P substituting for As (site 1 of 2) in In5N2As3 (Imm2) (1 in 9) was studied in DFT (PBEsol) (remark: doubtful: it relaxed to a cell whose proportions differ from the given one's by over 8%), where its DOS within ~0.4 eV of E_F equals 0.063 states/eV per atom.
Within rev-vdW-DF2, the Al_{Ga} defect (12-fold site) in Sr-Co-Ga compound SrCoGa5 (P4/mmm, #123) (site fraction 1/20) is found to have a DOS within ~0.4 eV of E_F of 0.437 states/eV per atom.
Mg substituting for In in Zr6AgIn (Pm-3) (1 in 4) was studied in vdW-DF2, where its DOS within ~0.4 eV of E_F equals 1.081 states/eV per atom.
The F_{S} defect (next to 1 Mo and 2 Nb) in NbMo2ReS8 (niobium molybdenum rhenium sulfide) (Pmm2, #25) (site fraction 1/16) was studied in HSE06+D3(BJ), where its DOS within ~0.4 eV of E_F equals 0.172 states/eV per atom.
The neutral Va_{Se} defect in NbSn2S4Se2 (C2/m, #12) (cell size N_atoms = 27) was studied in HSE06+D3(BJ), where its DOS within ~0.4 eV of E_F equals 0.210 states/eV per atom.
Sb substituting for Mo in D019 MoCo3 (P63/mmc) (1 in 6) was studied in DFT (r2SCAN), where its DOS within ~0.4 eV of E_F equals 0.764 states/eV per atom, its spin polarization around the Fermi energy equals -13.61 %, its net magnetic moment of the simulation cell (spin only) equals 10.56 Bohr magnetons and its maximum site-projected spin moment equals 0.821 Bohr magnetons.
Within DFT (r2SCAN), the neutral Va_{La} defect (3-fold site) in La5Ir2Sb (lanthanum iridium antimonide) (Fmmm, #69) (cell size N_atoms = 32) is found to have a DOS within ~0.4 eV of E_F of 0.872 states/eV per atom.
the Zr-Ti-Bi compound Zr6TiBi2 (P-62m, #189) was studied in DFT (PBEsol), where its DOS within ~0.4 eV of E_F equals 0.825 states/eV per atom, its VRH shear modulus G equals 42.74 GPa, its Hill Young's modulus E_H equals 112.3 GPa, its C11 equals 157.0 GPa, its C12 equals 93.34 GPa and its C13 equals 74.80 GPa.
Sr2RuPt3Ge4 (strontium ruthenium platinum germanide) (P-4m2, #115) was studied in rev-vdW-DF2, where its DOS within ~0.4 eV of E_F equals 0.434 states/eV per atom.
Within DFT-LDA, the neutral Ta_{Ti} defect (next to 4 Ge and 6 Si) in Ti3TaGe2Si6 (C222, #21) (cell size N_atoms = 48) is found to have a DOS within ~0.4 eV of E_F of 0.291 states/eV per atom.
Within LDA (VWN), β-Cr2N (P-31m) is found to have a DOS within ~0.4 eV of E_F of 1.048 states/eV per atom.
Within DFT (r2SCAN), In5Ga2As2Sb5 (R3m, #160) is found to have a DOS within ~0.4 eV of E_F of 0.052 states/eV per atom.
The neutral Ir_{Ga} defect in Sc-Ir-Ga compound Sc3Ir2Ga3 (P31m, #157) (cell size N_atoms = 24) was studied in DFT (r2SCAN), where its DOS within ~0.4 eV of E_F equals 0.577 states/eV per atom.
Within DFT-LDA, Ni2AuSe3 (nickel gold selenide) (P-3m1, #164) is found to have a DOS within ~0.4 eV of E_F of 0.425 states/eV per atom.
The neutral Va_{V} defect in V-Al compound V2Al3 (C2/m, #12) (cell size N_atoms = 30) was studied in hybrid DFT (HSE06), where its DOS within ~0.4 eV of E_F equals 0.333 states/eV per atom.
Within rev-vdW-DF2, a neutral Ni-on-Y antisite in YNiGa (Pnma) (24-atom cell) is found to have a DOS within ~0.4 eV of E_F of 0.691 states/eV per atom.
The As_{Si} defect (next to 3 Si, 5 Ta and 2 V) in Ta4V2Si5 (tantalum vanadium silicide) (C2/c, #15) (site fraction 1/20) was studied in hybrid DFT (HSE06), where its DOS within ~0.4 eV of E_F equals 0.422 states/eV per atom.
Within hybrid DFT (HSE06), the Ag-Cu compound Ag3Cu4 (R3, #146) is found to have a DOS within ~0.4 eV of E_F of 0.230 states/eV per atom.
Within r2SCAN+rVV10, the Co-Ni compound Co2Ni (I41/amd, #141) is found to have a DOS within ~0.4 eV of E_F of 0.864 states/eV per atom, a spin polarization around the Fermi energy of -68.75 % and a maximum site-projected spin moment of 1.995 Bohr magnetons.
Within BEEF-vdW, the Pt_{Au} defect in Au-Cu compound AuCu (Pm-3m, #221) (site fraction 1/16) is found to have a DOS within ~0.4 eV of E_F of 0.298 states/eV per atom.
A neutral Hf vacancy in HfTaS2Te2 (P3m1) (24-atom cell) was studied in r2SCAN+D3(BJ)-ATM, where its DOS within ~0.4 eV of E_F equals 0.498 states/eV per atom.
Within hybrid DFT (HSE06), the neutral Va_{Pd} defect (11-fold site) in Pd6Sb2P (P31m, #157) (cell size N_atoms = 27) is found to have a DOS within ~0.4 eV of E_F of 0.398 states/eV per atom.
Ti7VSi8 (titanium vanadium silicide) (Pmmm, #47) was studied in r2SCAN+SOC, where its DOS within ~0.4 eV of E_F equals 0.577 states/eV per atom.
AlB2-type ZrB2 (P6/mmm, #191) was studied in WC, where its DOS within ~0.4 eV of E_F equals 0.109 states/eV per atom.
The Ca_{Ta} defect in L12 TaCo3 (Pm-3m, #221) (site fraction 1/8) was studied in r2SCAN+rVV10, where its DOS within ~0.4 eV of E_F equals 0.923 states/eV per atom.
The neutral Va_{Sr} defect in ordered SrCu2Sn0.5Ge1.5 (P-4m2, #115) (cell size N_atoms = 30) was studied in r2SCAN+D3(BJ)-ATM, where its DOS within ~0.4 eV of E_F equals 0.423 states/eV per atom.
Within DFT (PBEsol), the neutral Va_{Nb} defect in K2NbCl6 (potassium niobium chloride) (P4/mnc, #128) (cell size N_atoms = 36) is found to have a DOS within ~0.4 eV of E_F of 0.508 states/eV per atom.
The Ru_{Fe} defect (next to 6 Fe and 2 Mn) in Mn-Fe-Co compound MnFe4Co2 (Fmm2, #42) (25% Ru-doped) was studied in DFT (PBEsol) (remark: doubtful), where its DOS within ~0.4 eV of E_F equals 1.089 states/eV per atom, its spin polarization around the Fermi energy equals -30.77 %, its net magnetic moment of the simulation cell (spin only) equals 9.678 Bohr magnetons and its maximum site-projected spin moment equals 2.618 Bohr magnetons.
The neutral Va_{Co} defect (next to 6 Co, 2 Mo, 1 Ni and 3 Ta) in Ta-Mo-Co-Ni compound Ta2MoCo8Ni (P3m1, #156) (cell size N_atoms = 36) was studied in DFT (PBEsol), where its DOS within ~0.4 eV of E_F equals 1.310 states/eV per atom, its spin polarization around the Fermi energy equals -17.28 %, its net magnetic moment of the simulation cell (spin only) equals 11.38 Bohr magnetons and its maximum site-projected spin moment equals 1.220 Bohr magnetons.
The S_{N} defect in CrMo2CN2 (P-6m2, #187) (site fraction 1/8) was studied in DFT (r2SCAN), where its DOS within ~0.4 eV of E_F equals 0.402 states/eV per atom, its spin polarization around the Fermi energy equals 33.47 %, its net magnetic moment of the simulation cell (spin only) equals 7.871 Bohr magnetons and its maximum site-projected spin moment equals 2.238 Bohr magnetons.
Within HSE06+D3(BJ), the Bi_{Se} defect in NbW3S6Se2 (Imm2, #44) (site fraction 1/4) (remark: doubtful: the cell isn't fully relaxed) is found to have a DOS within ~0.4 eV of E_F of 0.264 states/eV per atom.
Within DFT (PBEsol), a neutral Ni vacancy in MgRh4NiIn2 (P4/mmm) (32-atom cell) is found to have a DOS within ~0.4 eV of E_F of 0.775 states/eV per atom, a spin polarization around the Fermi energy of -19.01 %, a net magnetic moment of the simulation cell (spin only) of 5.039 Bohr magnetons and a maximum site-projected spin moment of 0.886 Bohr magnetons.